{"formula": "Hg7SeTe6", "sg": "R3m", "xc": "DFT-PBEsol", "remark": "without LO-TO splitting", "highest zone-center phonon [cm-1]": 157}
{"formula": "CaCu2", "sg": "Imma, No. 74", "case": "on the lattice of CaAu2", "xc": "hybrid DFT (HSE06)", "theoretical band gap [eV]": 0.0}
{"formula": "Au5SiP", "sg": "P4/mmm", "xc": "rMS-RPBEl", "remark": "doubtful: it includes the strain energy of another functional's geometry", "formation energy [eV/atom]": 0.2}
{"formula": "AuSi2P3", "sg": "Imm2, No. 44", "xc": "DFT-PBEsol", "volume [Å³/atom]": 19}
{"formula": "PtMn3B2", "sg": "Fmm2", "xc": "DFT-PBEsol", "volume [Å³/atom]": 10}
{"formula": "Ba5Ta4O15", "sg": "P-3m1, No. 164", "case": "+1.6% uniaxial strain along [1-100]", "xc": "PET-OMat-S (machine-learned potential)", "energy relative to the unstrained cell [meV/atom]": 2.016, "uniaxial stress, positive in tension [GPa]": 2.644}
{"formula": "MgNb2B6", "sg": "P6/mmm, No. 191", "xc": "HSEsol", "remark": "without LO-TO splitting", "highest zone-center phonon [cm-1]": 907}
{"formula": "SrGe2Se3", "sg": "P-3m1, No. 164", "xc": "DFT-PBEsol", "remark": "doubtful", "mean electronic relative permittivity": 15.29, "long-wavelength refractive index (mean over directions)": 3.911}
{"formula": "AlGaS2", "sg": "Cm, No. 8", "xc": "r²SCAN+D3(BJ)", "remark": "without LO-TO splitting", "highest zone-center phonon [cm-1]": 481}
{"formula": "MgLa2HfO6", "sg": "C2/m, No. 12", "xc": "MACE-MPA-0 (machine-learned potential)", "bulk modulus [GPa]": 133}
{"formula": "CdCuZn2", "sg": "P4/mmm, No. 123", "xc": "DFT-PBEsol", "elastic constant C33 [GPa]": 96.52, "elastic constant C44 [GPa]": 40.07, "Drude plasma energy (mean over directions) [eV]": 8.307, "Drude plasma energy (in the basal plane) [eV]": 8.526, "Drude plasma energy (along c) [eV]": 7.849, "resistivity times mean free path, ρλ (mean over directions) [10⁻¹⁶ Ω m²]": 10.71}
{"formula": "InMoO4F", "sg": "C2/m, No. 12", "case": "at 1.5 GPa", "xc": "DFT (r2SCAN)", "static dielectric constant": 6}
{"formula": "Sr2MgAlIn2", "sg": "Cm, No. 8", "xc": "PET-OMAD-S (machine-learned potential)", "remark": "without LO-TO splitting", "highest zone-center phonon [cm-1]": 235}
{"formula": "Cd3Zn2Se4Te", "sg": "Cm", "xc": "Stillinger-Weber (force field)", "elastic Debye temperature [K]": 252.7}
{"formula": "Sc2Hf2O7", "sg": "Fd-3m, No. 227", "xc": "r²SCAN+D3(BJ)", "lowest optical phonon at the zone centre (negative if imaginary) [cm⁻¹]": -128.5, "mean electronic relative permittivity": 4.767, "long-wavelength refractive index (mean over directions)": 2.183, "birefringence (extraordinary less ordinary index)": 0.000}
{"formula": "SrYGa4", "sg": "I-4m2", "xc": "DFT (r2SCAN)", "remark": "without LO-TO splitting", "highest zone-center phonon [cm-1]": 251}